Simulation summary

crystal, space group, functional, remark, result
Sr2MgTaO6, Fm-3m, hybrid DFT (HSE06), -, theoretical bandgap 0.0 eV
InBS2, R-3m, DFT (r2SCAN), -, distance to the convex hull 160 meV per atom; cohesive energy E_c 4.09 eV atom⁻¹; calculated density 3.77 g/cm3
V2Mn3Al3, Immm, DFT (r2SCAN), -, E_f -0.3 eV atom⁻¹
K3OsO4(OH)2, P21/m, hybrid DFT (HSE06), -, maximum absolute local magnetic moment on Os (atomic-sphere integration) 0.37 μB; maximum absolute local magnetic moment on O (atomic-sphere integration) 0.14 μB
double perovskite Ba2HoSbO6, -, DFT (r2SCAN), -, cell volume per atom 15 Å³/atom
Ag2BiO3, Pnn2, DFT (r2SCAN), -, density-of-states mass of conduction electrons 3.7 m₀; N_c at 300 K 1.8e+20 cm⁻³; energy of the next conduction band above the lowest one 0.00 eV; m_h 1.3 m₀; hole density-of-states effective mass 1.3 m₀; effective density of states in the valence band at 300 K 3.9e+19 cm⁻³
YNiPt2, P4/mmm, DFT (r2SCAN), "metallic, and in good metals electrons carry most of the heat", bulk-to-shear modulus ratio 2.22; longitudinal sound velocity v_L 4.41 km s⁻¹; transverse speed of sound 2.34 km s⁻¹; Debye-averaged speed of sound 2.61 km s⁻¹; Debye temp. 307 K; minimum lattice thermal conductivity 0.79 W m⁻¹ K⁻¹
La4MgFe, F-43m, DFT (r2SCAN), -, avg. Bader charge (La) 0.56 e; avg. Bader charge (Mg) -0.62 e; avg. Bader charge (Fe) -1.55 e
BaMgZn, C2/m, DFT (r2SCAN), -, theoretical bandgap 0.0 eV
CaMg2Ga4, C2/c, DFT (r2SCAN), -, C_abs/V of a small sphere in water (400–700 nm) 13 μm²/μm³; C_abs/V of a small sphere in water (700–1350 nm) 4.7 μm²/μm³
SrAuSn, Pnma, DFT (r2SCAN), -, nearest-neighbour Au–Sn distance 2.78 Å; nearest-neighbour Sr–Au distance 3.28 Å; nearest-neighbour Sr–Sn distance 3.34 Å
C18H16CdN14O2, P-1, r²SCAN+rVV10, -, number of electrons in occupied 4d states per Cd atom 10; occupied Cd 4d band center relative to the valence band maximum -6.38 eV; number of electrons in occupied 2p states per C atom 2.7; occupied C 2p band center relative to the valence band maximum -4.99 eV; number of electrons in occupied 2p states per O atom 5.1; occupied O 2p band center relative to the valence band maximum -3.98 eV
TiNbPtAl, Pmmm, DFT (r2SCAN), -, (ρλ)_max (worst transport axis) 14.3 ×10⁻¹⁶ Ω m²
Ba3MoO6, P21/c, r²SCAN with spin–orbit coupling, -, energy separation of the spin-split valence bands 0.00 meV; valence-band spin-splitting strength α_v 0.00 eV Å; conduction band spin-splitting energy 0.00 meV; CB spin-splitting coefficient α 0.00 eV Å
ScPS, P4/nmm, DFT (r2SCAN), -, avg. Bader charge (Sc) 1.78 e; avg. Bader charge (P) -0.54 e; avg. Bader charge (S) -1.23 e
Ni2Al2Se5, P-3m1, r²SCAN+rVV10, -, bulk-to-shear modulus ratio 1.81; longitudinal sound velocity v_L 3.93 km s⁻¹; transverse speed of sound 2.22 km s⁻¹; Debye-averaged speed of sound 2.47 km s⁻¹; Debye temp. 266 K; minimum lattice thermal conductivity 0.61 W m⁻¹ K⁻¹